crystal & symmetry & case & functional & V/N [Å3/atom] \\
\hline
triclinic Cd$_{8}$S$_{2}$Te$_{3}$Se$_{3}$ & P1, triclinic & - & HISS & 29.8 \\
tetragonal ZnMgSe$_{2}$ & P-4m2, tetragonal & at 3 GPa & SCAN+rVV10 & 23.0 \\
tetragonal CaBaF$_{2}$Br$_{2}$ & P4mm, tetragonal & - & r²SCAN & 22.5 \\
orthorhombic InAu$_{2}$Y$_{2}$ & Cmmm, orthorhombic & - & HSE06 & 23.6 \\
orthorhombic K$_{4}$FrBr$_{5}$ & Immm, orthorhombic & - & r2SCAN+D3(BJ) & 38.5 \\
orthorhombic RuNiBaGe$_{2}$ & F222, orthorhombic & - & vdW-DF3-opt1 & 20.1 \\
monoclinic BAl$_{2}$N$_{3}$ & Cc, monoclinic & -2% biaxial strain in the (100) plane & PBEsol & 8.5 \\
SiGeO4 & I41md & - & r2SCAN+rVV10 & 8.5 \\
monoclinic Zn$_{5}$S$_{2}$SeTe$_{2}$ & Cm, monoclinic & -1% biaxial strain in the (001) plane & r2SCAN+rVV10 & 23.0 \\
Sr2Si2AsP3 & C2 & - & r²SCAN & 23.6 \\
Sr6Ag3AlSn2 & C2 & +1% uniaxial strain along [001] & r²SCAN & 33.4 \\
tetragonal VNb$_{3}$Se$_{2}$ & P4mm, tetragonal & - & HSE06+D3(BJ) & 16.6 \\